Simulation summary

Q: What does HSE06-D3(BJ)//r2SCAN+rVV10 give for the reaction OH* + PhCOOH → C7H5O2* + H2O (PhCOOH = benzoic acid) on SiOCH model surface of methylated a-SiO$_{2}$ (2.8 Si-CH$_{3}$/nm², 1.4 OH/nm²) (A = 1.45 nm² per cell) (remark: r2SCAN+rVV10 missed its lab check on barriers; one patch of a glass that a learned potential made; the slab may have a lower form)?
A: The energy barrier with respect to the adsorbed state is 1.11 eV and the TS energy relative to separated reactants is 0.17 eV.

Q: What does HSE06-D3(BJ)//r2SCAN+rVV10 with a ωB97M-V cluster correction give for the reaction Si-H* + SiH2(NEt2)2 → Si-SiH2(NEt2)* + HNEt2 (ligand exchange on a hydrogen-ended surface) on hydrogen-terminated Si(111) surface with one H atom bonded to each topmost Si (in-plane supercell area of 1.15 nm²) (remark: not checked against measurements)?
A: The ΔE‡ relative to the adsorbed reactants is 1.15 eV, the E$_{TS}$ relative to the separated reactants is 0.46 eV, the reverse activation energy relative to the adsorbed products is 0.65 eV and the overall barrier for reaction and desorption, taken as the largest uphill energy difference from any earlier to any later state is 1.15 eV.